Calculated properties

Q: What does r2SCAN give for Ca4Cu3Zn2P5 (space group P63/mmc)?
A: The heat of formation is -0.94 eV/atom.

Task: estimate the r²SCAN+rVV10 result for CoBO2F (space group #5).
Answer: heat of formation -2.10 eV/atom

Task: estimate the r2SCAN result for U3Ni6Si2 (space group #229).
Answer: heat of formation -0.44 eV/atom

Q: What does r²SCAN+U give for ZnNi2O4 (space group #88)?
A: The heat of formation is -1.22 eV/atom.

Q: What does r2SCAN give for Li8O(BO3)2 (space group C2/c)?
A: The heat of formation is -2.31 eV/atom.

Task: estimate the r2SCAN result for NiMnSe2 (space group R3m).
Answer: heat of formation -0.55 eV/atom

Task: estimate the r2SCAN result for AlB2O4F (space group Cm).
Answer: heat of formation -2.85 eV/atom

Task: estimate the r2SCAN result for Tl2InGaTe4 (space group #121).
Answer: heat of formation -0.47 eV/atom

Task: estimate the r²SCAN+rVV10 result for CsMnVSe3 (space group #63).
Answer: heat of formation -1.12 eV/atom

Q: What does PBE give for H3BOF4 (space group #146)?
A: The heat of formation is -2.02 eV/atom.

Q: What does PBE give for Na2Cd2O3 (space group I41md)?
A: The heat of formation is -1.17 eV/atom.

Q: What does r²SCAN+rVV10 give for CuCoSe2Br4 (space group #9)?
A: The heat of formation is -0.33 eV/atom.